Calculated properties

one-third dissociated H2S monolayer on zinc-blende ZnS(110) (one molecule per surface Zn, fragments SH and H), band of the less bonded S-H stretch of hydrogen-bonded SH2 bonded to Zn (one mode per cell) at the reacting site before the step S-H* + SiMe3(NMe2) → S-SiMe3* + HNMe2, supercell cross-section 1.2 nm²
functional: r²SCAN+rVV10
remark: not checked against measurements
infrared band strength per cell for out-of-plane polarisation: 0.3 km/mol

the reaction Ru(tmm)(CO)3* → Ru(tmm)(CO)2* + CO* on Al-terminated RuAl(100) precovered with 1.9 tmm per nm², 1.61 nm² cell, tmm: trimethylenemethane
functional: optB88-vdW//rev-vdW-DF2
remark: the same calculation in rev-vdW-DF2 missed its lab check on clean surfaces' barriers; it binds differently on the clean surface
change in transition-state energy from the clean surface, with both energies relative to the gas: -0.13 eV

the reaction cyclo[CCHCH2CH2CHCHCHCH]* → cyclo[CCHCH2CHCHCHCHCH]* + H* on Al/Cu-terminated θ-CuAl2(101)
functional: rev-vdW-DF2
remark: not checked against measurements
ΔE of reaction with adsorbates at infinite separation: 0.22 eV

Hf(HF)(NH)F2(ads) on HfN(100) with Hf/N termination
functional: rev-vdW-DF2
remark: some starts fell apart, so it may be short-lived
intra-adsorbate Hf–N bond length: 1.96 Å
intra-adsorbate N–H bond length: 1.02 Å

pristine α-Al2O3(0001), reaction AlCl3* + DME(g) → AlCl3(DME)* (DME = 1,2-dimethoxyethane) at a top Al atom (originally bonded to 3 O), 1.37 nm^2 surface supercell
functional: rev-vdW-DF2//r²SCAN+rVV10
remark: not checked against measurements; a state may be metastable
reaction energy of the ligand uptake step: 0.71 eV

SiH3N(CH3)2* on CsCl-structured RuSi(110), Ru/Si-terminated, precovered with 14.4 Si nm⁻², cell cross-section 0.97 nm^2
functional: rev-vdW-DF2
remark: this method missed its lab check on clean surfaces
adsorption energy E_ads (negative = bound): -0.68 eV

GaP, pair made of a Mg substitutional on Ga and a H interstitial, charge -1, spin 1/2, about Cs symmetry, nucleus: P with 4 Ga at 2.35 to 2.37 Å, 2.37 Å from the atom with the most spin
functional: PBEsol on HSE06 geometries
remark: this charge is never the stable one; the isotropic part lacks core polarization; in a test radical the isotropic part was over 25% off the all-electron value
isotropic ³¹P hyperfine coupling constant: 160 MHz
³¹P anisotropic hyperfine coupling constant b (A∥ = a + 2b): 14.4 MHz

amorphous In-Ga oxide (In:Ga = 2:1), O atom (bonded to 2 In and 1 Ga; 2.89 Å from the defect) at an O vacancy holding two H (charge 0; as two H on metals; the missing O was bonded to 4 In; nearest metals In at 2.2 Å, In at 2.2 Å, In at 2.3 Å, In at 2.4 Å and Ga at 3.7 Å)
functional: HSE06 on r²SCAN geometries
remark: such values missed their lab check; a learned potential made the glass
NQCC C_Q for ¹⁷O: 5.39 MHz

p(2×2)-reconstructed clean Si(100) with buckled dimers, one impact of a neutral 25 eV F atom, θ = 0° from the surface normal, impact parameter b = 1.79 Å (Si, top layer) and 0.84 Å (Si, depth 1.4 Å), T_slab = 0 K, depth = 0 at the topmost host atom, negative above
functional: r²SCAN molecular dynamics
remark: one trajectory, not a mean
projectile depth after 22.6 fs: 0.77 Å
projectile depth after 24 fs: 0.93 Å
projectile depth after 62.9 fs: 3.23 Å
projectile depth after 183.7 fs: 5.39 Å
projectile depth after 401.8 fs: 4.34 Å
projectile depth after 560.2 fs: 3.61 Å

O interstitial near the o-Hf0.5Zr0.5O2(100)/a-SiO2 interface, in a-SiO2, 0.5 Å from interface 2, nearest neighbours 1 O + 1 Zr (q = 0) and 1 Hf + 1 Si + 1 Zr (q = -2)
functional: TASK
remark: one site in one model; the same calculation in HSE06 missed its lab check
trap level Et(0/-2) referenced to EV of orthorhombic Hf0.5Zr0.5O2: 1.06 eV

gas-phase dissociation LaEt2(NH2)⁺ → LaEt2 + NH2⁺
functional: ωB97M-V//ωB97X-D3(BJ)
remark: not checked against measurements
0 K dissociation energy: 8.74 eV

amorphous Ga-Zn oxide (Ga:Zn = 2:1), O atom (bonded to 2 Ga and 1 Zn at 1.81 to 2.06 Å), defect-free, quenched sample 8
functional: LAK on r²SCAN geometries
remark: such values missed their lab check; a learned potential made the glass
NQCC C_Q for ¹⁷O: 4.47 MHz

diamond (C), substitutional W atom, μ_tot(q = -2) = 0 μB, μ_tot(q = -3) = 1 μB
functional: DD-r²SCAN
remark: an unsure charge correction; such values missed their lab check
E_rel (q = -2, from the q = -3 geometry): 0.35 eV
Huang–Rhys factor S for relaxation in charge state -2 from the geometry of charge state -3: 10
effective phonon energy ħΩ in charge state -2, along the -2/-3 configuration coordinate: 35 meV
E_rel (q = -3, from the q = -2 geometry): 0.52 eV
Huang–Rhys factor S for relaxation in charge state -3 from the geometry of charge state -2: 16
effective phonon energy ħΩ in charge state -3, along the -2/-3 configuration coordinate: 32 meV

gas-phase silylation Cu(dmap)2 + SiH2Cl2 → Cu(SiHCl2)(dmap) + Hdmap, Hdmap: 1-dimethylamino-2-propanol, dmap: 1-dimethylamino-2-propoxide
functional: r²SCAN-D4//ωB97X-D3(BJ)
remark: not checked against measurements
enthalpy of reaction at 298 K: 84.4 kJ/mol

a-InZnO (In:Zn = 1:3), O atom (bonded to 1 In and 3 Zn; 3.90 Å from the defect) at an O vacancy holding two H (charge +2; as one H on metal and a hydroxyl; the missing O was bonded to 4 Zn; nearest metals Zn at 1.9 Å, Zn at 1.9 Å, Zn at 2.1 Å, Zn at 3.2 Å and Zn at 3.4 Å)
functional: r²SCAN
remark: such values missed their lab check; a learned potential made the glass
NQCC C_Q for ¹⁷O: -1.73 MHz
EFG asymmetry parameter η: 0.37

reaction Ir(hfac)(CO)2* → Ir(CO)2* + hfac* on Ir(111) precovered with 4.3 C2H5 per nm², 1.61 nm² cell, hfac: hexafluoroacetylacetonate
functional: RPBE//rev-vdW-DF2
remark: the barrier may be too high, as the path starts above the reactants' lowest state; the clean surface's value is doubtful
change in transition-state energy from the clean surface, with both energies relative to the gas: 3.55 eV

GaAs(110) surface carrying 13.3 adsorbed fluorine atoms per nm², with no adsorbates beforehand, 1.35 nm^2 surface supercell
functional: r²SCAN+rVV10
remark: a rebuilt layer, which a real surface needn't reach; this method missed its lab check on level shifts
valence band edge of the top half of the slab, referenced to the vacuum level: -7.09 eV
LUMO level of the upper half of the slab relative to vacuum: -5.83 eV

hexagonal La2O3 in P-3m1, pair made of a N substitutional on O and the La vacancy, charge -3, spin 1/2, on the O site with 6 La at a mean 2.73 Å, about C1 symmetry, nucleus: N with 5 La at 2.42 to 2.77 Å, part of the defect and with the most spin
functional: HSE06
isotropic part of the nitrogen-14 hyperfine tensor: 16.5 MHz
nitrogen-14 anisotropic hyperfine parameter (A∥ − a)/2: 37.0 MHz
quadrupolar coupling constant CQ for nitrogen-14: 5.73 MHz
EFG asymmetry parameter η: 0.05
spin density integrated over the atom's Voronoi cell: 0.897 electrons
PAW-sphere s spin population of the atom: 0.017 electrons

vapor-phase protolysis InCp + CH3SH → In(CH3S) + C5H6
functional: transition-state theory with Eckart tunneling on ωB97M-V//ωB97X-D3(BJ)
remark: this method missed its lab check on rates
log10(k∞/cm³ molecule⁻¹ s⁻¹) at 100 °C: -23.4
log10(k∞/cm³ molecule⁻¹ s⁻¹) at 200 °C: -21.4
log10(k∞/cm³ molecule⁻¹ s⁻¹) at 300 °C: -20.0
log10(k∞/cm³ molecule⁻¹ s⁻¹) at 400 °C: -19.0

HfZrO4 in Pc, Zn on Hf's site, net spin 1 μB at charge -1 and 0 μB at charge -2
functional: DD-r²SCAN
remark: one charge is never the lowest (negative U); such values missed their lab check
luminescence band width at 0 K for capture of an electron by the defect with charge -1: 0.57 eV

Ge(111), with one H on each top Ge atom, reaction Ge-H* + InMe3 → Ge-InMe2* + CH4 (ligand exchange on a hydrogen-ended surface), 1.25 nm² cell
functional: transition-state theory on RPBE//r²SCAN+rVV10
remark: not checked against measurements
log10 r (r in s⁻¹ per free site), from the gas phase at 1 Torr and 100 °C: -17.8
log10 r (r in s⁻¹ per free site), from the gas phase at 1 Torr and 200 °C: -14.0
log10 r (r in s⁻¹ per free site), from the gas phase at 1 Torr and 300 °C: -11.5
log10 r (r in s⁻¹ per free site), from the gas phase at 1 Torr and 400 °C: -9.8

gaseous MgCpCl⁺, doublet, cation of: chloro(cyclopentadienyl)magnesium
functional: ωB97X-D3(BJ)
Hirshfeld partial charge on magnesium: 0.71 e
q_Hirshfeld(Cp): 0.59 e
Hirshfeld partial charge on chlorine: -0.29 e
Hirshfeld spin population on the Mg atom: 0.06
Hirshfeld spin density on the cyclopentadienyl ligand: 0.93
Hirshfeld spin population on the Cl atom: 0.01

reaction Al(CH3)3* → Al(CH3)2* + CH3* on the Al/Sc termination of Al3Sc(111) precovered by I at 5.2 per nm², cell cross-section 1.16 nm^2
functional: rev-vdW-DF2
remark: this method puts whole depositions too far uphill; the layer rearranges into a higher form than its reference, and a lower one may exist
ΔE of reaction with adsorbates at infinite separation: -0.23 eV

amorphous In-Zn oxide (In:Zn = 1:2), hydroxyl's O at interstitial H (charge +1)
functional: LAK ΔSCF on r²SCAN geometries
remark: a learned potential made the glass; without the cell's charged background, about 0.2 eV higher per unit of positive charge; some sites aren't minima in HSE06; some sites include a lasting rearrangement of the glass
mean O 1s core-level binding-energy shift over the 6 sites bonded to 3 Zn (relative to the O mean in the defect-free film): 1.66 eV

a-GaZnO (Ga:Zn = 5:1), O atom (bonded to 2 Ga and 1 Zn; 3.08 Å from the defect) at interstitial H (charge -1; as a hydroxyl; nearest metals Ga at 2.3 Å, Ga at 2.4 Å, Ga at 2.6 Å, Ga at 2.7 Å and Zn at 3.1 Å)
functional: LAK on r²SCAN geometries
remark: such values missed their lab check; a learned potential made the glass; metals trap two of the electrons
NQCC C_Q for ¹⁷O: 4.96 MHz

gas-phase reaction Al(CH3CH(CH3)O)(CH3)2 + O → Al(CH3CH(CH2)O)(CH3)2 + OH, an abstraction
functional: ωB97X-D3(BJ)
ΔS‡(298 K, 1 bar) from separated reactants on the triplet surface: -143.7 J/(mol K)
zero-point component of ΔH‡ for the S = 1 pathway vs. separated reactants: -14.1 kJ/mol

splitting of surface-bound SiBr2Cl into surface-bound SiBr2 and one chlorine adatom on the molybdenum/silicon-terminated (110) face of tetragonal MoSi2
functional: harmonic transition-state theory on rev-vdW-DF2
remark: this method missed its lab check on barriers; the saddle has no imaginary mode on a rigid slab
log10 k_fwd (s⁻¹) at 200 °C: 9.3
log10 k_fwd (s⁻¹) at 300 °C: 9.9
log10 k_fwd (s⁻¹) at 400 °C: 10.3
lg(k_rev/s⁻¹) at 300 °C, site-normalised, unit coverages: 7.2

P42/nmc-phase Hf0.5Zr0.5O2 whose cation sites are 12.5% Ga and whose O sites are 3.12% vacant, the vacancies compensating the dopant, film constrained in plane to the (111) net of the polar phase, biaxially strained by -2%, own lowest-energy orientation, alloy modeled by one Hf14Zr14Ga4O62 SQS
functional: PBEsol
remark: the same calculation in r2SCAN+rVV10 missed its lab check; the monoclinic phase is strongly distorted; the tetragonal cell is distorted, and is tetragonal only on average
energy with respect to the monoclinic-phase film: -27.5 meV per formula unit

Se-doped monoclinic Hf0.5Zr0.5O2 (P21/c) with Se on 1.56% of anion sites, relaxed lattice parameters and positions (zero stress), one Hf16Zr16O63Se SQS, no configurational averaging
functional: PBEsol
remark: not checked against measurements
mean optical dielectric constant: 5.32

4H-SiC(1-100) with an overlayer of SiO2, C atom (bonded to 3 Si at 1.79 to 1.81 Å; 2.8 Å from the defect's centre; 0.8 Å into the 4H-SiC from the interface) at C on Si's site (charge -1; spin moment 1 μB; 2.3 Å into the 4H-SiC from the interface) in a stack
functional: PBEsol ΔSCF on HSE06 geometries
remark: atoms' shifts narrowly missed their lab check; one small model of the interface
initial-state component of the C 1s binding-energy shift, referenced to the average peak position inside pristine 4H-SiC: -1.91 eV
C 1s final-state shift with respect to the mean line in the interior of pristine 4H-SiC: -0.09 eV

fluorinated anatase TiO2(101), with 10.3 F per nm², top Ti atom (originally bonded to 4 O and 2 F) carrying 3 NMe2 (the surface has 3 F fewer), 1.16 nm^2 surface supercell
functional: r²SCAN+rVV10
remark: a state may be metastable
atomic charge of Ti from Bader analysis: 2.17 e
total net charge on the ligands (Bader): -1.08 e
Ti atom outward displacement: 1.70 Å
minimum bond length of the Ti atom to the surface: 1.99 Å
number of remaining Ti–surface bonds: 3

gaseous Si(OH), name: hydroxosilicon
functional: binary-encounter-Bethe (BEB) theory on Hartree-Fock orbitals with an ωB97M-V threshold
remark: this method missed its lab check
peak electron-impact TICS: 5.62 Å²